Simulation summary

At the DFT (PBEsol) level, trigonal Fe$_3$Ni$_3$C$_2$ [P321, trigonal] (1 + 1 superlattice) (remark: doubtful) shows a refractive index at 589 nm of 2.510, a 589 nm extinction coefficient of 3.116 and a 193 nm extinction coefficient of 2.119.

At the r2SCAN meta-GGA level, monoclinic BaSiGe [P2/m, monoclinic] (1 + 1 superlattice) (remark: doubtful: two programs disagree under PBEsol) shows a refractive index at 589 nm of 3.748.